Calculated properties

| compound | symmetry | functional | result |
|---|---|---|---|
| ZnScTe | R-3m | r²SCAN+rVV10 | E_form -0.86 eV/atom |
| GdTbAg2Se4 | Cmm2 | r2SCAN meta-GGA | splitting between the top valence band and the next same-spin band 0.36 eV |
| MoPt2Ag | P4/mmm | r2SCAN meta-GGA | wavelength at the reflectance minimum 580 nm; reflectance at the dip 58 % |
| TlAgBiBr6 | P-31c, No. 163 | r²SCAN+rVV10 | calculated E_gap with SO coupling 0.00 eV |
| YCo6Sn6 | P6/mmm, No. 191 | r2SCAN meta-GGA | avg. Bader vol. (Y) 15.0 Å3; avg. Bader vol. (Co) 13.5 Å3; avg. Bader vol. (Sn) 20.3 Å3 |
| MgGa4S7 | Pmn21, No. 31 | r2SCAN meta-GGA | Vzz(Mg) -0.45 ×10²¹ V/m²; magnesium electric field gradient (EFG) asymmetry parameter 0.34; absolute value of the nuclear quadrupole coupling constant of magnesium 2.18 MHz; highest pure quadrupole resonance frequency of magnesium 0.641 MHz |
| K2UTiTe4 | P2/m, No. 10 | r²SCAN+rVV10 | hole eff. mass (b direction) 0.65 m_e; hole effective mass at 2 degrees from the crystallographic a direction 4.1 m_e |
| C4H12Cu3Mo2N2O10 | P-1, No. 2 | r²SCAN+U+rVV10 | electron density-of-states effective mass 17 m_e; effective density of states in the conduction band at 300 K 1.7e+21 cm^-3; energy of the next same-spin conduction band above the lowest conduction band 0.14 eV; hole effective mass 8.0 m_e; density of states effective mass of holes 5.1 m_e; effective density of states at the valence band edge at 300 K 2.9e+20 cm^-3 |